First-principles data

Q: What does PBEsol give for the MoPt2(100) surface (space group Immm, no. 71) (6.9 Å thick film)?
A: The density of states within about 0.2 eV of the Fermi energy is 1.107 states/eV per atom.

Task: estimate the PBEsol result for Ni4ZnAl3 (space group P4/mmm, no. 123).
Answer: C33 202.5 GPa, C44 125.4 GPa and Poisson's ratio (Voigt–Reuss–Hill average) 0.332